DFT results

Within r²SCAN, Au3Ag3Mg10 (P-62m) is found to have a DOS at EF with SOC of 0.29 per eV per atom.
Within r²SCAN, Zn6Au3Ba2 (P-62m) is found to have a DOS at EF with SOC of 0.46 per eV per atom.
Within r²SCAN, AmIrH6 (R-3m) is found to have a DOS at EF with SOC of 0.64 per eV per atom.
Within r²SCAN, Ga3PbCs2F12 (R-3m) is found to have a DOS at EF with SOC of 0.38 per eV per atom.
Sc4PtAl3 (P4/mmm) was studied in r²SCAN, where its DOS at EF with SOC equals 0.36 per eV per atom and its cohesive energy with SOC equals 4.68 eV atom⁻¹.
Within r²SCAN+rVV10, GaLa4TeSe2 (P2/m) is found to have a DOS at EF with SOC of 0.55 per eV per atom.
ordered MnI2.5Cl0.5 (Pm) was studied in r²SCAN+U+rVV10, where its DOS at EF with SOC equals 0.31 per eV per atom.
AuAgYSi2 (I-4m2) was studied in r²SCAN, where its DOS at EF with SOC equals 0.20 per eV per atom.
Within r²SCAN, Sn3Au2PdCa3 (P-62m) is found to have a DOS at EF with SOC of 0.54 per eV per atom.
Bi2Zr2Hf3 (C2/m) was studied in r²SCAN, where its DOS at EF with SOC equals 0.68 per eV per atom.
Within r²SCAN, Sc4ZrIr5 (P4/mmm) is found to have a DOS at EF with SOC of 0.34 per eV per atom and a cohesive energy with SOC of 6.41 eV atom⁻¹.
AlHf2Si3 (Amm2) was studied in r²SCAN, where its DOS at EF with SOC equals 0.22 per eV per atom and its cohesive energy with SOC equals 5.49 eV atom⁻¹.
PtNi5Co6 (Immm) was studied in r²SCAN, where its DOS at EF with SOC equals 0.68 per eV per atom and its cohesive energy with SOC equals 4.68 eV atom⁻¹.
Within r²SCAN, Ir2NbMg (I4/mmm) is found to have a DOS at EF with SOC of 0.27 per eV per atom and a cohesive energy with SOC of 5.79 eV atom⁻¹.
Within r²SCAN, Ir5LaP2 (Immm) is found to have a DOS at EF with SOC of 0.42 per eV per atom and a cohesive energy with SOC of 6.03 eV atom⁻¹.
Within r²SCAN, AuCu14Ge (Amm2) is found to have a DOS at EF with SOC of 0.33 per eV per atom.